Computed values

Calculations on LiGaGe (F-43m) (in the unit cell of LiAlGe) with r2SCAN meta-GGA yield a mean distance to the nearest neighbour of 2.585 Å and a mean distance from the Ga site to its 4 nearest neighbours of 2.585 Å.
Calculations on HfZrS₄ (C2/m) (uniaxial [010] strain of -4.5%, laterally clamped) with r2SCAN+D3(BJ) yield a mean distance to the nearest neighbour of 2.521 Å, a shortest distance from S to its first shell of neighbours of 2.509 Å and a longest distance from S to its first shell of neighbours of 2.564 Å.
With r2SCAN meta-GGA, we obtain for Zr₄AgZn (P4/mmm) (in the unit cell of Ti₄AgZn) a mean distance to the nearest neighbour of 2.752 Å and a mean distance from the Zr site to its 12 nearest neighbours of 2.894 Å.
Calculations on RbAgCdTe2 (I-4m2) (on the lattice of RbNaCdTe2) with HSE06 hybrid DFT yield a mean distance to the nearest neighbour of 3.150 Å and a mean distance from the Ag site to its 4 nearest neighbours of 2.931 Å.
With DFT (PBEsol), we obtain for Cu₃Sc₃SeS₅ (P31m) (in the unit cell of Cu₃Al₃SeS₅) a mean distance to the nearest neighbour of 2.259 Å and a mean distance from the Sc site to its 4 nearest neighbours of 2.411 Å.
With r2SCAN meta-GGA, we obtain for Ca₂La₄Pb₂ON (I4/mmm) (in the unit cell of Ca₂La₄Sn₂ON) a mean distance to the nearest neighbour of 2.687 Å and a mean distance from the Pb site to its 12 nearest neighbours of 3.550 Å.
Calculations on K2NaLiSSe (Pmm2) (+1% biaxial strain in the (100) plane, other dimensions held) with r2SCAN meta-GGA yield a mean distance to the nearest neighbour of 2.923 Å, a shortest distance from K to its first shell of neighbours of 3.274 Å and a longest distance from K to its first shell of neighbours of 3.507 Å.
With r2SCAN meta-GGA, we obtain for LiSrP (P6₃/mmc) (in the unit cell of LiBaP) a mean distance to the nearest neighbour of 2.867 Å and a mean distance from the Sr site to its 12 nearest neighbours of 3.396 Å.
Calculations on RhAl₃S₆ (R-3) (uniaxial [0001] strain of +1.6%, laterally clamped) with r2SCAN meta-GGA yield a mean distance to the nearest neighbour of 2.392 Å, a shortest distance from S to its first shell of neighbours of 2.387 Å and a longest distance from S to its first shell of neighbours of 2.444 Å.
With HSE06 hybrid DFT, we obtain for Ag2CdSiSe3Te (Cm) (+3% biaxial strain in the (100) plane, other dimensions held) a mean distance to the nearest neighbour of 2.496 Å, a shortest distance from Ag to its first shell of neighbours of 2.726 Å and a longest distance from Ag to its first shell of neighbours of 2.812 Å.
Calculations on Mg₃ZnO₄ (P3m1) (uniaxial [0001] strain of +2%, laterally clamped) with r2SCAN meta-GGA yield a mean distance to the nearest neighbour of 1.982 Å, a shortest distance from O to its first shell of neighbours of 1.972 Å and a longest distance from O to its first shell of neighbours of 2.002 Å.
Calculations on BaZn₂Si (R-3m) (in the unit cell of BaCu₂Si) with r2SCAN meta-GGA yield a mean distance to the nearest neighbour of 2.680 Å and a mean distance from the Zn site to its 6 nearest neighbours of 2.622 Å.